First-principles data

| Formula | System | Functional | Remark | Ea (relative to an intermediate) [eV] | Relative energy of the transition state (zero = separated reactants) [eV] | Reverse barrier height with respect to an intermediate [eV] | Overall reaction barrier, maximum energy rise from any state to a subsequent state, including product desorption [eV] |
|---|---|---|---|---|---|---|---|
| α-cristobalite SiO2(101) terminated by 4.9 non-geminal single silanol groups per nm² | reaction O-SiH2I* + H2O + H2O → O-SiH2(OH)* + HI + H2O (co-reactant's ligand exchange; following O-H* + SiH2I2 → O-SiH2I* + HI; the grafted Si is bonded to one O of the surface), surface supercell of 1.63 nm² | RPBE//r²SCAN+rVV10 | r2SCAN+rVV10 missed its lab check on barriers; a higher saddle may lie on the way | 0.17 | 0.24 | 0.63 | 0.90 |